Calculated properties

We ran EAM (force field) on Al6TaTi in Cmmm ((010) in-plane biaxial strain of -3%) and found that its atomic volume is 16.8 Å^3/atom.
When Pb2Ge3C5 in C2 is calculated with MACE-MPA-0 (machine-learned potential), the atomic volume is 14.3 Å^3/atom.